Simulation summary

r²SCAN gives Hg$_{2}$In$_{4}$Sn$_{3}$ (#139) a cell volume per atom of 26.3 Å³ per atom.
r²SCAN gives LiPdGe (#194) a cell volume per atom of 14.7 Å³ per atom.
r²SCAN gives beta-Nb2C (P-31m) a cell volume per atom of 14.1 Å³ per atom.
HSE06 predicts that La$_{3}$InO$_{6}$ (#36) has a cell volume per atom of 16.4 Å³ per atom.